fluorite-type PtIn2, shear strain of +4.5% between the [110] and [001] directions by HSE06 => density of states within about 0.2 eV of the Fermi level 0.332 states/eV per atom, mean Fermi velocity 12.99 10⁵ m/s, energy relative to the unstrained cell 6.205 meV/atom, shear stress 1.730 GPa
YPt2Cu3 [Imm2] by LDA => density of states within about 0.2 eV of the Fermi level 0.241 states/eV per atom
Ag4Sn [C2/m] by PBEsol => density of states within about 0.2 eV of the Fermi level 0.262 states/eV per atom, shear modulus (Hill average) 25.68 GPa, Young's modulus (Hill average) 71.23 GPa, Drude plasma energy (mean over directions) 6.717 eV, resistivity times mean free path, ρλ (mean over directions) 12.33 10⁻¹⁶ Ω m², Poisson's ratio (Hill average) 0.387
La2Rh3Au [R-3m] by PBEsol => density of states within about 0.2 eV of the Fermi level 0.652 states/eV per atom, shear modulus (Hill average) 48.20 GPa, Young's modulus (Hill average) 130.2 GPa, elastic constant C11 217.6 GPa, elastic constant C12 105.2 GPa, elastic constant C13 107.9 GPa
TiAs [P63/mmc] by r²SCAN-L => density of states within about 0.2 eV of the Fermi level 0.512 states/eV per atom
Sc2HfN3 [I4/mmm] by LDA => density of states within about 0.2 eV of the Fermi level 0.178 states/eV per atom
MoSiB4 [Immm] by r²SCAN => density of states within about 0.2 eV of the Fermi level 0.249 states/eV per atom, Drude plasma energy (mean over directions) 6.256 eV, resistivity times mean free path, ρλ (mean over directions) 10.06 10⁻¹⁶ Ω m²
LaSb2B2N [I4/mmm] by PBEsol => density of states within about 0.2 eV of the Fermi level 0.300 states/eV per atom, Drude plasma energy (mean over directions) 6.044 eV, Drude plasma energy (in the basal plane) 7.096 eV, Drude plasma energy (along c) 2.981 eV, resistivity times mean free path, ρλ (mean over directions) 12.74 10⁻¹⁶ Ω m², resistivity times mean free path, ρλ (in the basal plane) 9.323 10⁻¹⁶ Ω m²